Calculated properties

Compound; Case; Theory; E_def,surf [eV]; Adsorbate distortion energy [eV]; Adsorbate-surface interaction energy relative to the deformed fragments [eV]; Dispersion component of the adsorption energy from the nonlocal correlation functional [eV]; ΔZPE_ads [eV]; Harmonic wavenumber of the highest-frequency adsorbate mode [1/cm]
VOCl3 adsorbed on bare Cu(111); coverage 1.14 per nm², intact; r2SCAN+rVV10; 0.09; 2.41; -4.35; -0.57; -0.02; 922